| formula | system | functional | remark | result |
|---|---|---|---|---|
| interstitial H at the RuAl(110)/Si-terminated 3C-SiC(111) interface | one solute atom per 1.64 nm², matched at 13:20 surface cells, rotated by 16.1°, SiC strained by 0.8% and -1.3% | DFT (r2SCAN) | this method missed its lab check; an idealized interface, with no sites tried inside the SiC | change in Griffith work of interfacial separation per solute atom (Rice-Wang, negative if embrittling), solute on the RuAl fracture surface -0.39 eV; change in interfacial work of separation ΔW_sep per area, solute on the RuAl side after fracture -0.04 J m⁻² |
| amorphous Al2O3 with 7.2 OH per nm² | reaction OH* + EtOH → OEt* + H2O (EtOH = ethanol), 1.11 nm² cell, gas at 10 Pa | transition-state theory on HSE06-D3(BJ)//r2SCAN+rVV10 | r2SCAN+rVV10 missed its lab check on sticking probabilities; one patch of a glass that a learned potential made; the slab has a lower form | Arrhenius activation energy E_a with the adsorbed state as initial state, T = 250 °C 0.83 eV; log10(k/s⁻¹) from the adsorbed state at 250 °C 4.7; log10(k_rev/s⁻¹) at 250 °C 10.0; log10 of the reaction probability per surface collision at 250 °C -3.2 |